Simulation summary

Crystal  Symmetry  System  Theory  Remark  Result
c-boron nitride  -  chlorine substitutional on nitrogen, electrically neutral  r²SCAN + T-matrix and Boltzmann transport  this method missed its lab check  lattice thermal conductivity at 300 K (1e17 defects/cm³) 812 W/(m K); lattice thermal conductivity at 300 K (1e18 defects/cm³) 790 W/(m K); lattice thermal conductivity at 300 K (1e19 defects/cm³) 653 W/(m K); lattice thermal conductivity at 300 K (1e20 defects/cm³) 356 W/(m K); lattice thermal conductivity at 300 K (1e21 defects/cm³) 150 W/(m K)
substitutional Pd at the Ni site 4.3 Å below the Al-terminated NiAl(100) surface  -  -  rev-vdW-DF2  -  height of Pd above the clean surface's top atoms -4.26 Å; displacement of Pd from the lattice site 0.04 Å; distance from Pd to the nearest Al 2.56 Å; distance from Pd to the nearest Ni 2.88 Å; Bader charge of Pd -2.09 e; largest displacement of a host atom 0.12 Å
gaseous Co(CO)2(NO)(SMe2)  -  name: dicarbonyl(dimethyl sulfide)(nitrosyl)cobalt  binary-encounter-Bethe (BEB) theory on Hartree-Fock orbitals with an ωB97M-V threshold  not checked against measurements; its ionization threshold is unsure; Hartree-Fock's electronic state differs from DFT's, so it's rougher; spin-contaminated  total electron-impact ionization cross section at 50 eV 16.4 Å²; total electron-impact ionization cross section at 70 eV 18.4 Å²; total electron-impact ionization cross section at 100 eV 18.9 Å²; total electron-impact ionization cross section at 200 eV 16.3 Å²; total electron-impact ionization cross section at 500 eV 10.3 Å²; total electron-impact ionization cross section at 1000 eV 6.45 Å²
β-Ga2O3  C2/m  Sb on Ga's site, charge +1, spin 1/2, on the Ga site with 6 O at a mean 2.00 Å, about Cs symmetry, nucleus: Ga with 4 O at 1.82 to 1.86 Å, 3.37 Å from the atom with the most spin, mean of 2 alike  HSE06  this charge is never the stable one; the isotropic part lacks core polarization  isotropic ⁶⁹Ga hyperfine coupling a 37.3 MHz; axial ⁶⁹Ga hyperfine coupling b (A∥ = a + 2b) 1.90 MHz
HfZrO4 (HZO)  Pc  cobalt substitutional on hafnium, polar orthorhombic phase, Hf and Zr in alternate (001) planes, charge +1, spin 1, about C1 symmetry, nucleus: Co with 6 O at 1.85 to 1.95 Å, part of the defect and with the most spin  HSE06  a lower, rearranged state exists; the ground state is unsure  net spin on the atom (in its Voronoi cell) 1.146 electrons; net s spin on the atom (in its PAW sphere) 0.004 electrons; net p spin on the atom (in its PAW sphere) 0.014 electrons; net d spin on the atom (in its PAW sphere) 1.113 electrons
the reaction AlCl* → Al* + Cl* on Al/Rh-terminated RhAl(110) precovered with 8.9 O per nm²  -  1.01 nm² cell  rev-vdW-DF2  this method puts whole depositions too far uphill; the surface itself rearranges; the layer rearranges into a higher form than its reference, and a lower one may exist; may include a further rebuilding of the surface  reaction energy (each species adsorbed separately) 0.52 eV
a-In-Ga-O (cation ratio In:Ga = 1:1)  -  Ga atom (bonded to 4 O; 3.89 Å from the defect) at interstitial H (charge -1; as a hydroxyl; nearest metals Ga at 2.4 Å, In at 2.7 Å, In at 2.8 Å, Ga at 3.0 Å and Ga at 3.1 Å)  r²SCAN  not checked against measurements; a learned potential made the glass; it may ionize in a larger cell; metals trap two of the electrons, and in HSE06 such forms are almost never as stable as charge +1; without the cell's charged background, about 0.2 eV higher per unit of positive charge; with the core hole its sign may differ  initial-state Ga 1s binding-energy shift (relative to its element's mean in the defect-free film) 0.36 eV; initial-state Ga 1s binding-energy shift (relative to the same atom without the defect) 0.06 eV
As2Se3 (arsenic triselenide)  C2/m  palladium in an interstitial position  DD-RSH-CAM  a lower state may be missing; a charge may not be stable; this method missed its lab check on levels  zero phonon line (electron capture at charge +1) 0.68 eV
cubic yttrium oxide  Ia-3  migration of the S_O–Va_O pair, path: the lowest for long-range travel, charge +2  r²SCAN  not checked against measurements  migration barrier 2.84 eV
clean (0001) surface of ruthenium  -  F atom (bonded to S, and to Ru of the surface; one of 2 alike) of intact adsorbed SF4, surface coverage 0.99 nm⁻²  PBEsol ΔSCF on r²SCAN+rVV10 geometries  not checked against measurements; at best metastable, as a reacted form is lower  core-level F 1s binding-energy shift (relative to F bonded to S in gaseous SF4, F-S 1.66 Å, after adding the adsorbate-free surface's work function) -3.77 eV
RuSi (ruthenium monosilicide)  Pm-3m  Cr dissolved, element-rich limits at μ_i = μ_i(pure element) or where a vacancy formation energy reaches zero, other compounds neglected  PBEsol on r²SCAN geometries  the same calculation in r2SCAN missed its lab check; may not be converged with the cell's size; this route is in doubt  equilibrium activation energy of diffusion by Ru vacancies, from its most stable site (Ru-rich) 5.29 eV; equilibrium activation energy of diffusion by Ru vacancies, from its most stable site (Si-rich) 4.37 eV
H interstitial near the o-HfO2(100)/a-SiO2 interface  -  4.0 Å inside o-HfO2 from interface #2, 1 O neighbours at charge +1, 3 Hf neighbours at charge -2  r²SCAN  one site in one model; the same calculation in HSE06 missed its lab check  transition level above valence band of orthorhombic HfO2 (+1/-1) 2.96 eV
Si-site C complexed with H in the vicinity of the interface between SiO2 and basal-plane 4H-SiC  -  at a depth of 1.4 Å in 4H-SiC, measured from interface 2 between its C face (000-1) and SiO2  TASK  one site in one model; shallow levels aren't counted; includes a wider rearrangement of the stack; its depth differs with its charge  stable charge with the Fermi level at the VBM of 4H-SiC 3 e; stable charge with the Fermi level at the CBM of 4H-SiC -1 e
isolated Mn adatom on Mo(110) under 3% biaxial tensile strain  -  -  r²SCAN+rVV10  not checked against measurements  hopping diffusion barrier in the easiest direction 0.270 eV
one nickel atom adsorbed on the bare (0001) face of β-phase Si3N4  -  -  r²SCAN+rVV10  this method missed its lab check on barriers; functionals disagree on its spin; the surface is metastable, as it has a lower form  hopping diffusion barrier in the easiest direction 1.362 eV
a-Ga-Zn-O (cation ratio Ga:Zn = 1:1)  -  O atom (bonded to 2 Ga and 1 Zn; 3.13 Å from the defect) at an O vacancy holding one H (charge -1; as H on metal; the missing O was bonded to 2 Ga and 1 Zn; nearest metals Zn at 1.7 Å, Ga at 1.7 Å, Ga at 2.1 Å, Zn at 3.4 Å and Ga at 3.5 Å)  r²SCAN  not checked against measurements; a learned potential made the glass; metals trap two of the electrons; without the cell's charged background, about 0.2 eV higher per unit of positive charge; with the core hole its sign may differ  initial-state O 1s binding-energy shift (relative to its element's mean in the defect-free film) 0.21 eV; initial-state O 1s binding-energy shift (relative to the same atom without the defect) 0.01 eV
interstitial O near the interface of amorphous HfO2 on amorphous In2O3  -  0.3 Å into the amorphous HfO2 from interface 2, bonded to 1 Hf + 2 O at charge +2, bonded to 3 Hf at charge -2, Fermi level at the VBM of amorphous In2O3, against O2 molecules  HISS  one site in one model; includes a wider rearrangement of the stack; its depth differs with its charge; not checked against measurements  formation energy (charge -2) 4.94 eV
a-Ga-Zn-O (cation ratio Ga:Zn = 1:5)  -  O atom (neighbours Ga at 1.91 Å (which has 3 O), Zn at 2.01 Å (4 O), Zn at 2.09 Å (4 O), Zn at 2.11 Å (4 O); 3.04 Å from the defect) at an O vacancy holding one H (charge 0; as H on metal; the missing O was bonded to 1 Ga and 2 Zn; nearest metals Ga at 1.6 Å, Zn at 1.9 Å, Zn at 1.9 Å, Zn at 2.9 Å and Ga at 3.2 Å)  HSE06 on r²SCAN geometries  a learned potential made the glass; it may ionize in a larger cell; this form is never the stable one in HSE06  net s spin on the atom (in its PAW sphere) 0.006 electrons; net p spin on the atom (in its PAW sphere) 0.055 electrons
a-In-Zn-O (cation ratio In:Zn = 1:3)  -  Zn atom (bonded to 4 O at 1.95 to 2.03 Å), melt-quench model no. 6, without defects  HSE06 on r²SCAN geometries  such values missed their lab check; a learned potential made the glass  quadrupole coupling C_Q of ⁶⁷Zn -21.6 MHz
bare Ta(110)  -  ordered monolayer of the carboxylic acid C7H6O2 (R-COOH → RCOO* + ½ H2, R = phenyl), 4.35 molecules per nm², 2 per cell  r²SCAN+rVV10 on rev-vdW-DF2 geometries  not checked against measurements  work function of the uncoated surface 5.00 eV
shorted MIM capacitor with a wurtzite Al0.86Sc0.14N(0001) dielectric and Ni(111) electrodes  -  8 cation planes, zigzag-chain ordered alloy of the minority cation, fcc Ni clamped to the film's in-plane lattice parameter, abrupt single-domain supercell, at the interface facing the tail of P  r²SCAN+rVV10  not checked against measurements  areal density of contacts from the film's Sc to the electrode's Ni 6.6 per nm²; shortest length of contacts from the film's Sc to the electrode's Ni 2.60 Å; mean length of contacts from the film's Sc to the electrode's Ni 2.91 Å
4H-silicon carbide  -  chlorine substitutional on carbon neighboring a beryllium substitutional on silicon, h site of C, k site of Si, net magnetization 0 μB in the +1 charge state and 1 μB in the 0 charge state, +1 charge state in a metastable structure  HSE06  depends on the cell's size  transition level above valence band (+1/0) 2.57 eV; transition level below conduction band (+1/0) 0.58 eV
reaction CoCp(CO)2* → Co(CO)2* + (Cp)* on Si-terminated CoSi2(111) precovered with 6.1 I per nm²  -  surface cell area 1.49 nm²  harmonic transition-state theory on rev-vdW-DF2  this method missed its lab check on clean surfaces' barriers; the layer rearranges into a higher form than its reference, and a lower one may exist; the search may have missed a lower arrangement of the layer; a lower path may have been missed; only an estimate, as no saddle converged; may be too fast, as any rise to the separated fragments isn't counted; DFT didn't follow the whole path  log10 of the forward rate constant in s⁻¹ (200 °C) -9.2; log10 of the forward rate constant in s⁻¹ (300 °C) -5.6; log10 of the forward rate constant in s⁻¹ (400 °C) -3.0; log10 of the reaction probability per collision from the gas (300 °C, if the layer doesn't block it) -18.3
(110) superlattice composed of the perovskites BaTiO3 and BaSnO3  -  3 and 1 cation planes in turn, stress-free, space group Pmm2  HSE06 on r²SCAN+rVV10 geometries  not checked against measurements  calculated band gap 3.8 eV